r²SCAN gives NiPtF₆ in R-3 (remark: doubtful: the cell and its end members may not have kept one structure) a formation energy referenced to the R-3c phases of PtF₃ and NiF₃ of -227.5 meV atom⁻¹.
r2SCAN0 gives Ba₂ScAgO₄ in P4/mmm a calculated energy band gap of 4.1 eV.
HSE predicts that AgLaCu in P4/nmm has an elastic constant C33 of 85.11 GPa, an elastic constant C44 of 25.15 GPa, a Poisson's ratio (Hill) of 0.334, a longitudinal wave velocity of the polycrystalline aggregate of 3.291 km/s, a S-wave velocity of the polycrystalline material of 1.644 km/s and a Debye temperature from elastic constants of 192.2 K.
GGA-PBEsol predicts that Sc₃AlGeO₈ in Cm has an orientationally averaged electronic relative permittivity ε_r,∞ of 4.227 and a static refractive index n(0) averaged over directions of 2.056.
GGA-PBEsol predicts that Zr₂Al in I4/mcm has an atomic volume of 20 Å3/atom.
PET-OMat-S (machine-learned potential) gives Ir₆Zn₃ZrAl₂ in Immm (+1.5% biaxial strain in the (100) plane) a lowest zone-center optical phonon frequency (negative if imaginary) of 79.32 cm^-1.
GGA-PBEsol predicts that GdCuOSe in P4/nmm (+2.25% uniaxial strain along [100]) has a magnetic moment per atom of 1.8 μ_B/atom.
PET-OMAD-S (machine-learned potential) gives In₇P₄Sb₃ in R3m a lowest zone-center optical phonon frequency (negative if imaginary) of 22.78 cm^-1.